Computed values

## O3≡Si• + CH3 near the polar-face SiO2/4H-SiC interface, 4.6 Å into the amorphous SiO2 from interface 1, the Si face, (0001), of 4H-SiC against SiO2
r²SCAN results
remark: one site in one model; the site was built around H, so may be tight; a lower structure may be missing; not checked against measurements
passivation reaction energy (negative if exothermic) exchanging atoms with graphite and H2 molecules (Fermi level at mid-gap of 4H-SiC): -2.60 eV
reaction energy of passivation by CH4 with 1/2 H2 released (negative if exothermic), E_F at mid-gap of 4H-SiC: -1.36 eV